Calculated properties

Calculations on the second intermediate (IM2) in Si-N bond cleavage by H2SO4(aq) in silicon nitride modeled as the cluster Si(NH2)3-N(SiH3)2 (3 further explicit waters, etchant at 1 mol/L, its parts already together, associative path; at this point: adduct) with B3LYP-D4/C-PCM yield a Si(central)–N(leaving) bond length of 1.754 Å, a new-bond length d(Si–O) of 1.666 Å and a ∠(new ligand–central atom–leaving group) of 115 °.
Calculations on the gas-phase reaction SnH3(NH2) → SnH2(NH2) + H with a collision-limit estimate on r²SCAN-D4//PBE0-D3(BJ) (remark: not checked against measurements) yield an upper-limit estimate of log10(k_∞ / s⁻¹) at T = 200 °C of -15.3, an upper-limit estimate of log10(k_∞ / s⁻¹) at T = 300 °C of -9.8 and an upper-limit estimate of log10(k_∞ / s⁻¹) at T = 400 °C of -5.8.
With HSE06-D3(BJ)//r²SCAN+rVV10, we obtain for the reaction H(g) + Cl* → HCl(g) (abstraction by a radical) at a surface Si atom on chlorine-covered silicon (001)-2×1 surface with its in-plane lattice parameter changed by −1.5% (2.29 nm² cell) (remark: not checked against measurements) a binding energy before reaction (negative if bound) of -0.02 eV, an E_rxn (separated products vs. separated reactants) of -0.33 eV, an E(adsorbed products) − E(separated reactants), before desorption of -0.59 eV and a desorption energy of the gas-phase product of 0.26 eV.
With HSE, we obtain for self-trapped holes (a peroxide at charge +2) in amorphous In-Ga-Zn oxide (In:Ga:Zn = 5:1:3) (mean over sites at the top of the valence band, Fermi level at the conduction band minimum, against the perfect film) (remark: a learned potential made the glass; not checked against measurements, and a related check on crystals missed) a defect formation energy, q = +2 of 2.52 eV.
With CCSD(T)//PBE0-D3(BJ), we obtain for the gas-phase reaction LaCp2Ph → LaCp2 + Ph (remark: not checked against measurements; a large T1 diagnostic) a bond dissociation enthalpy (BDE) at 298 K of 335.6 kJ/mol.
With r²SCAN, we obtain for Cu on Ti's site in amorphous Ti42C17N41 (mean over sites) (remark: a learned potential made the glass) a q_Bader(Cu) of 0.62 e, an atomic volume of Cu from Bader analysis of 11.1 Å^3, a local magnetic moment of Cu of 0.0 μ_B and a separation of the copper atom from its closest neighbor of 1.98 Å.
With r²SCAN+rVV10, we obtain for P21/c HfO2 with 12.5% of the cations replaced by Te (stress-free, one quasi-random Hf28Te4O64 cell) an average AIM (Bader) charge of Te of 2.49 e, an average AIM (Bader) charge of Hf of 2.73 e and an average AIM (Bader) charge of O of -1.35 e.
With rev-vdW-DF2, we obtain for an ordered monolayer of the phosphonic acid C4H11O3P (R-PO(OH)2 → RPO3H* + ½ H2, R = butyl) on pristine Cu(111) (3.64 molecules per nm², 1 per cell) (remark: this kind of calculation missed its lab check; such tilts were far too large) a cant angle of the chains from the surface normal of 51 °.